First-principles data

Within r2SCAN, InAsS4 in I-4 is found to have a density of 3.342 g/cm³, a mean distance to the nearest neighbour of 2.228 Å, a lattice constant a of 5.826 Å, a lattice constant c of 9.310 Å and a mean distance from the In site to its 4 nearest neighbours of 2.492 Å. Experimentally, Ge (diamond type, Fd-3m) has a density of 5.35 g/cm³. Within r2SCAN, Ge in P2₁/m is found to have a density of 5.108 g/cm³, a mean distance to the nearest neighbour of 2.438 Å, a lattice constant a of 6.409 Å, a lattice constant b of 4.021 Å, a lattice constant c of 9.487 Å and a β of the conventional cell of 105.0 °. Within PBEsol, K₂I₃Cl in P1̄ is found to have a density of 3.140 g/cm³, a mean distance to the nearest neighbour of 2.977 Å, a lattice constant a of 6.916 Å, a lattice constant b of 6.974 Å, a lattice constant c of 11.32 Å and a mean distance from Cl to its nearest neighbour of 2.588 Å. Within PBEsol, Cd₆BeS₇ in R3m is found to have a density of 4.645 g/cm³, a mean distance to the nearest neighbour of 2.427 Å, a lattice constant a of 4.016 Å, a lattice constant c of 69.73 Å and a mean distance from the Be site to its 4 nearest neighbours of 2.299 Å. BeCdZnS₃ in Cm was studied in r2SCAN, where its density equals 4.055 g/cm³, its mean distance to the nearest neighbour equals 2.224 Å, its lattice constant a equals 12.59 Å, its lattice constant b equals 3.747 Å, its lattice constant c equals 5.445 Å and its β of the conventional cell equals 115.6 °. LaAgSi in I4̄m2 was studied in r2SCAN, where its density equals 6.373 g/cm³, its mean distance to the nearest neighbour equals 2.735 Å, its lattice constant a equals 4.340 Å, its lattice constant c equals 15.21 Å and its mean distance from the Ag site to its 3 nearest neighbours equals 2.573 Å. Within r2SCAN, Zr3Ta3SiAs2 in P-62m is found to have a density of 10.20 g/cm³, a mean distance to the nearest neighbour of 2.688 Å, a lattice constant a of 7.127 Å, a lattice constant c of 3.680 Å and a mean distance from the Ta site to its 12 nearest neighbours of 2.945 Å. Within PBEsol, LaYPdZn in F-43m is found to have a density of 7.228 g/cm³, a mean distance to the nearest neighbour of 3.101 Å, a lattice constant a of 7.161 Å and a mean distance from the Pd site to its 8 nearest neighbours of 3.101 Å. Within r2SCAN, Lu₂GaAl₂N₅ in I4̄m2 is found to have a density of 6.989 g/cm³, a mean distance to the nearest neighbour of 1.997 Å, a lattice constant a of 3.326 Å, a lattice constant c of 23.35 Å and a mean distance from the Lu site to its 4 nearest neighbours of 2.159 Å. SnAlSe in P4/nmm was studied in PBEsol, where its density equals 5.369 g/cm³, its mean distance to the nearest neighbour equals 2.919 Å, its lattice constant a equals 4.127 Å, its lattice constant c equals 8.158 Å and its mean distance from the Sn site to its 9 nearest neighbours equals 3.088 Å. Within r2SCAN, Ca₂PtGaO₆ in R3̄ is found to have a density of 6.493 g/cm³, a mean distance to the nearest neighbour of 2.029 Å, a lattice constant a of 5.488 Å, a lattice constant c of 12.97 Å and a mean distance from Ca to its 6 nearest neighbours of 2.494 Å. Within HSE06, RbClF in I4/mmm is found to have a density of 3.011 g/cm³, a mean distance to the nearest neighbour of 2.430 Å, a lattice constant a of 4.022 Å, a lattice constant c of 19.08 Å and a mean distance from the Cl site to its 2 nearest neighbours of 2.255 Å. Nb3Fe3Ni3InGa2 in Imm2 was studied in r2SCAN, where its density equals 8.846 g/cm³, its mean distance to the nearest neighbour equals 2.557 Å, its lattice constant a equals 4.259 Å, its lattice constant b equals 12.78 Å, its lattice constant c equals 6.046 Å and its mean distance from Ga to its 8 nearest neighbours equals 2.583 Å. TaNb₃C₂Sb₂ in P3m1 was studied in r2SCAN, where its density equals 9.480 g/cm³, its mean distance to the nearest neighbour equals 2.395 Å, its lattice constant a equals 3.383 Å, its lattice constant c equals 12.85 Å and its mean distance from the Sb site to its 6 nearest neighbours equals 2.890 Å. Within r2SCAN, Ba₂Sr₃CaO₆ in C2/m is found to have a density of 5.189 g/cm³, a mean distance to the nearest neighbour of 2.522 Å, a lattice constant a of 11.68 Å, a lattice constant b of 5.252 Å, a lattice constant c of 7.406 Å and a β of the conventional cell of 108.5 °. Within r2SCAN, Ca2La4PdPt5 in I4/mmm is found to have a density of 10.14 g/cm³, a mean distance to the nearest neighbour of 3.086 Å, a lattice constant a of 5.101 Å, a lattice constant c of 21.62 Å, a mean distance from Pd to its 8 nearest neighbours of 3.183 Å and a mean distance from Pt to its 8 nearest neighbours of 3.111 Å. Within r2SCAN+rVV10, InScSeTe₂ in R3̄m is found to have a density of 5.670 g/cm³, a mean distance to the nearest neighbour of 2.840 Å, a lattice constant a of 4.086 Å, a lattice constant c of 60.04 Å and a mean distance from the In site to its 6 nearest neighbours of 2.913 Å. Mg₂NaAlTe₄ in I4̄2m was studied in r2SCAN, where its density equals 3.717 g/cm³, its mean distance to the nearest neighbour equals 2.721 Å, its lattice constant a equals 6.745 Å, its lattice constant c equals 11.96 Å and its mean distance from the Na site to its 4 nearest neighbours equals 3.035 Å. NbVAl₂ in I4/mmm was studied in r2SCAN, where its density equals 5.325 g/cm³, its mean distance to the nearest neighbour equals 2.732 Å, its lattice constant a equals 3.864 Å, its lattice constant c equals 8.262 Å and its mean distance from the Nb site to its 12 nearest neighbours equals 2.796 Å. In₇P₄Sb₃ in R3m was studied in r2SCAN, where its density equals 5.174 g/cm³, its mean distance to the nearest neighbour equals 2.627 Å, its lattice constant a equals 4.370 Å, its lattice constant c equals 75.28 Å and its mean distance from the In site to its 4 nearest neighbours equals 2.684 Å. Within r2SCAN, Hf₃ZrO₈ in P4̄3m is found to have a density of 9.620 g/cm³, a mean distance to the nearest neighbour of 2.089 Å, a lattice constant a of 5.069 Å and a mean distance from the Zr site to its 4 nearest neighbours of 2.034 Å. V₂CAsP in P2/m was studied in rVV10, where its density equals 5.589 g/cm³, its mean distance to the nearest neighbour equals 2.237 Å, its lattice constant a equals 5.282 Å, its lattice constant b equals 3.104 Å, its lattice constant c equals 8.099 Å and its β of the conventional cell equals 100.4 °. When SnP (Fm-3m) is measured, the density is 5.86 g/cm³ (NaCl type, high-pressure phase quenched to ambient, powder X-ray diffraction) and a = 5.536 Å (NaCl type). rock salt SnP was studied in r2SCAN, where its density equals 5.812 g/cm³, its mean distance to the nearest neighbour equals 2.776 Å, its lattice constant a equals 5.551 Å and its mean distance from the Sn site to its 6 nearest neighbours equals 2.776 Å. LuNa₂GaS₄ in I4̄ was studied in r2SCAN, where its density equals 3.369 g/cm³, its mean distance to the nearest neighbour equals 2.444 Å, its lattice constant a equals 6.383 Å, its lattice constant c equals 10.14 Å and its mean distance from the Na site to its 4 nearest neighbours equals 2.793 Å. Within r2SCAN, AcAg₂BSeS₃ in P1 is found to have a density of 6.250 g/cm³, a mean distance to the nearest neighbour of 2.244 Å, a lattice constant a of 5.986 Å, a lattice constant b of 6.003 Å, a lattice constant c of 6.020 Å and a mean distance from S to its nearest neighbour of 1.927 Å. BaMgHfSe₄ in P4/nbm was studied in r2SCAN, where its density equals 4.789 g/cm³, its mean distance to the nearest neighbour equals 2.663 Å, its lattice constant a equals 8.283 Å, its lattice constant c equals 6.630 Å and its mean distance from the Hf site to its 4 nearest neighbours equals 2.512 Å. Within r2SCAN, PdPt₃Ag in C2/c is found to have a density of 17.14 g/cm³, a mean distance to the nearest neighbour of 2.746 Å, a lattice constant a of 4.879 Å, a lattice constant b of 13.90 Å, a lattice constant c of 4.866 Å and a β of the conventional cell of 110.2 °. Within r2SCAN, In3SbS3 in Cm is found to have a density of 4.285 g/cm³, a mean distance to the nearest neighbour of 2.505 Å, a lattice constant a of 14.42 Å, a lattice constant b of 4.197 Å, a lattice constant c of 7.354 Å and a β of the conventional cell of 101.5 °. Within r2SCAN+D3(BJ), Po3Se2S4 in P1 is found to have a density of 6.052 g/cm³, a mean distance to the nearest neighbour of 2.398 Å, a lattice constant a of 6.483 Å, a lattice constant b of 6.754 Å, a lattice constant c of 6.988 Å and a mean distance from Se to its nearest neighbour of 2.265 Å. Cu₂AuIn in P4/mmm was studied in r2SCAN, where its density equals 11.89 g/cm³, its mean distance to the nearest neighbour equals 2.738 Å, its lattice constant a equals 4.126 Å, its lattice constant c equals 3.600 Å and its mean distance from the Cu site to its 12 nearest neighbours equals 2.798 Å. Within r2SCAN, Cu₂ZrSe₃ in C2/m is found to have a density of 5.937 g/cm³, a mean distance to the nearest neighbour of 2.442 Å, a lattice constant a of 19.28 Å, a lattice constant b of 3.879 Å, a lattice constant c of 6.865 Å and a β of the conventional cell of 97.21 °. Within HSE06, Lu₃AgO₆ in P1̄ is found to have a density of 9.410 g/cm³, a mean distance to the nearest neighbour of 2.084 Å, a lattice constant a of 3.471 Å, a lattice constant b of 5.453 Å, a lattice constant c of 6.962 Å and a mean distance from the Ag site to its 4 nearest neighbours of 1.986 Å.